Calculated properties

Q: What does PBEsol + non-self-consistent spin-orbit coupling on rescaled r²SCAN geometries give for a free-standing 2.95 nm thick (110) film of WSi2 (space group I4/mmm) (13 atomic layers, 300 K, current along [1-1-1]) (remark: not checked against measurements)?
A: The ballistic conductance per width is 9.02 G₀/nm, the ballistic conductance per cross-sectional area is 0.237 ×10¹⁵ S/m², the ratio to the bulk's ballistic conductance per area is 1.45 and the ratio to the bulk's conductivity (at the same constant relaxation time) is 0.751.

Q: What does r2SCAN give for a free-standing (101̄1) nanofilm (thickness 0.43 nm) of tantalum disilicide (space group No. 180) (11-layer slab, Si-terminated on both sides, outermost Si–Si interlayer spacing 0.67 Å before relaxation, transport along [112̄3̄] at 300 K) (remark: not checked against measurements; magnetic here, unlike the bulk, perhaps spuriously; functionals differ widely on its moments; very sensitive to the Fermi level)?
A: The ballistic conductance per width (Fermi level shifted by -0.2 eV) is 1.91 G₀/nm, the ballistic conductance per width (Fermi level shifted by -0.1 eV) is 1.90 G₀/nm, the ballistic conductance per width (Fermi level shifted by +0.1 eV) is 1.74 G₀/nm and the ballistic conductance per width (Fermi level shifted by +0.2 eV) is 1.27 G₀/nm.

Q: What does RPBE on rescaled r²SCAN geometries give for a free-standing (100) nanofilm (thickness 1.22 nm) of Pt-Al compound PtAl (space group No. 198) (10 atomic planes, top and bottom Al/Pt-terminated and truncated 0.92 Å above the next Al/Pt plane, ordered H adatoms on the top face at a coverage of 4.2 nm⁻², 300 K, in-plane transport along the less conducting <100> axis) (remark: not checked against measurements)?
A: The ballistic conductance per width (Fermi level shifted by -0.2 eV) is 4.34 G₀/nm, the ballistic conductance per width (Fermi level shifted by -0.1 eV) is 4.02 G₀/nm, the ballistic conductance per width (Fermi level shifted by +0.1 eV) is 4.90 G₀/nm and the ballistic conductance per width (Fermi level shifted by +0.2 eV) is 5.17 G₀/nm.

Task: estimate the RPBE on rescaled r²SCAN geometries result for a free-standing 1.49 nm thick (110) film of AuAl2 (space group Fm-3m) (7 atomic layers, 300 K, current along [1-10]) (remark: not checked against measurements).
Answer: ballistic conductance per width 13.0 G₀/nm, ballistic conductance per cross-sectional area 0.669 ×10¹⁵ S/m², ratio to the bulk's ballistic conductance per area 0.958 and ratio to the bulk's conductivity (at the same constant relaxation time) 0.762

Q: What does PBEsol + non-self-consistent spin-orbit coupling on rescaled r²SCAN geometries give for a free-standing (0001) nanofilm (thickness 3.02 nm) of molybdenum monophosphide (space group No. 187) (19 atomic layers, Mo-terminated on both sides, ordered H adlayer of 5.5 atoms/nm² on the top surface, T = 300 K, transport along [112̄0]) (remark: not checked against measurements)?
A: The ballistic conductance per width is 20.8 G₀/nm, the ballistic conductance per cross-sectional area is 0.537 ×10¹⁵ S/m², the ratio to the bulk's ballistic conductance per area is 0.855, the ratio to the bulk's conductivity (at the same constant relaxation time) is 0.542 and the ratio to the clean film's ballistic conductance (along the same crystal direction) is 0.871.

Q: What does RPBE on rescaled r²SCAN geometries give for a free-standing (011̄1) nanofilm (thickness 1.17 nm) of tantalum heminitride (space group No. 164) (atomic layers: 15, termination: Ta on N (both faces), unrelaxed first interlayer spacing: 0.18 Å, temperature: 300 K, current direction: [21̄1̄0]) (remark: not checked against measurements)?
A: The ballistic conductance per width is 9.94 G₀/nm, the ballistic conductance per cross-sectional area is 0.652 ×10¹⁵ S/m², the ratio to the bulk's ballistic conductance per area is 0.960 and the ratio to the bulk's conductivity (at the same constant relaxation time) is 0.655.

Task: estimate the PBEsol + non-self-consistent spin-orbit coupling on rescaled r²SCAN geometries result for a free-standing (110) nanofilm (thickness 0.44 nm) of Os-Al compound Os₂Al₃ (space group No. 139) (2 atomic layers thick, [11̄1̄] transport direction, T = 300 K) (remark: not checked against measurements).
Answer: ballistic conductance per width 2.61 G₀/nm, ballistic conductance per cross-sectional area 0.461 ×10¹⁵ S/m², ratio to the bulk's ballistic conductance per area 1.60 and ratio to the bulk's conductivity (at the same constant relaxation time) 1.22

Q: What does r2SCAN give for a free-standing (0001) nanofilm (thickness 4.02 nm) of rhenium (space group No. 194) (18 atomic layers thick, [11̄00] transport direction, T = 300 K) (remark: not checked against measurements; a lower magnetic state may have been missed)?
A: The ballistic conductance per width (Fermi level shifted by -0.2 eV) is 62.5 G₀/nm, the ballistic conductance per width (Fermi level shifted by -0.1 eV) is 56.1 G₀/nm, the ballistic conductance per width (Fermi level shifted by +0.1 eV) is 49.9 G₀/nm and the ballistic conductance per width (Fermi level shifted by +0.2 eV) is 50.5 G₀/nm.

Q: What does PBEsol on rescaled r²SCAN geometries give for a free-standing (101̄0) nanofilm (thickness 3.05 nm) of tantalum mononitride (space group No. 187) (24-atomic-layer slab, asymmetrically terminated, topmost layer Ta, 300 K, J ∥ [12̄10]) (remark: not checked against measurements)?
A: The ballistic conductance per width is 10.8 G₀/nm, the ballistic conductance per cross-sectional area is 0.275 ×10¹⁵ S/m², the ratio to the bulk's ballistic conductance per area is 5.93 and the ratio to the bulk's conductivity (at the same constant relaxation time) is 6.06.

Q: What does r2SCAN give for a free-standing (101) nanofilm (thickness 0.44 nm) of zirconium trialuminide (space group No. 139) (D0₂₃ structure, symmetric Al-terminated slab of 9 layers, cut 0.49 Å above the next Al atomic plane, T = 300 K, transport direction [11̄1̄]) (remark: not checked against measurements; the relaxation wasn't fully converged; magnetic here, unlike the bulk, perhaps spuriously; functionals differ widely on its moments)?
A: The ballistic conductance per width is 2.87 G₀/nm, the ballistic conductance per cross-sectional area is 0.507 ×10¹⁵ S/m², the ratio to the bulk's ballistic conductance per area is 1.62, the ratio to the bulk's conductivity (at the same constant relaxation time) is 1.01 and the share of the ballistic conductance in the majority spin channel is 45 %.

Task: estimate the r2SCAN result for a free-standing 1.43 nm thick (112) film of Pt2Si (space group I4/mmm) (7 atomic layers, 300 K, current along [1-10]) (remark: not checked against measurements).
Answer: ballistic conductance per width 7.36 G₀/nm, ballistic conductance per cross-sectional area 0.400 ×10¹⁵ S/m², ratio to the bulk's ballistic conductance per area 0.742 and ratio to the bulk's conductivity (at the same constant relaxation time) 0.451

Task: estimate the PBEsol + non-self-consistent spin-orbit coupling on rescaled r²SCAN geometries result for a free-standing (100) nanofilm (thickness 1.18 nm) of Mo-Al compound Mo₃Al (space group No. 223) (9-atomic-layer slab, Al/Mo termination on both surfaces, T = 300 K, transport along the higher-conductivity in-plane <100> direction) (remark: not checked against measurements).
Answer: ballistic conductance per width 12.2 G₀/nm, ballistic conductance per cross-sectional area 0.808 ×10¹⁵ S/m², ratio to the bulk's ballistic conductance per area 1.46 and ratio to the bulk's conductivity (at the same constant relaxation time) 1.30

Task: estimate the PBEsol on rescaled r²SCAN geometries result for a free-standing (101̄0) nanofilm (thickness 2.91 nm) of Cu-Al compound Cu₂Al₃ (space group No. 164) (25 atomic layers thick, Al-terminated top and bottom, current in the [0001] direction at 300 K) (remark: not checked against measurements).
Answer: ballistic conductance per width (Fermi level shifted by -0.2 eV) 15.3 G₀/nm, ballistic conductance per width (Fermi level shifted by -0.1 eV) 13.8 G₀/nm, ballistic conductance per width (Fermi level shifted by +0.1 eV) 13.7 G₀/nm and ballistic conductance per width (Fermi level shifted by +0.2 eV) 13.5 G₀/nm

Q: What does PBEsol give for a free-standing (112̄0) nanofilm (thickness 1.1 nm) of cobalt metal (space group No. 194) (9 atomic layers thick, [11̄00] transport direction, T = 300 K) (remark: not checked against measurements; a lower magnetic state may have been missed)?
A: The ballistic conductance per width is 10.8 G₀/nm, the ballistic conductance per cross-sectional area is 0.761 ×10¹⁵ S/m², the ratio to the bulk's ballistic conductance per area is 0.700, the ratio to the bulk's conductivity (at the same constant relaxation time) is 0.758 and the share of the ballistic conductance in the majority spin channel is 63 %.

Q: What does r2SCAN give for a free-standing (100) nanofilm (thickness 0.63 nm) of Cu-Al compound Cu₃Al (space group No. 59) (a shorter than b, 3 atomic layers, 300 K, current along [001]) (remark: not checked against measurements)?
A: The ballistic conductance per width is 8.21 G₀/nm, the ballistic conductance per cross-sectional area is 1.01 ×10¹⁵ S/m², the ratio to the bulk's ballistic conductance per area is 1.07 and the ratio to the bulk's conductivity (at the same constant relaxation time) is 1.06.

Q: What does PBEsol + non-self-consistent spin-orbit coupling on rescaled r²SCAN geometries give for a free-standing (001) nanofilm (thickness 1.28 nm) of rhodium monosilicide (space group No. 62) (atomic layers: 16, termination: Si on Rh (both faces), unrelaxed first interlayer spacing: 0.93 Å, temperature: 300 K, current direction: [010]) (remark: not checked against measurements)?
A: The ballistic conductance per width (Fermi level shifted by -0.2 eV) is 6.49 G₀/nm, the ballistic conductance per width (Fermi level shifted by -0.1 eV) is 6.80 G₀/nm, the ballistic conductance per width (Fermi level shifted by +0.1 eV) is 9.76 G₀/nm and the ballistic conductance per width (Fermi level shifted by +0.2 eV) is 11.1 G₀/nm.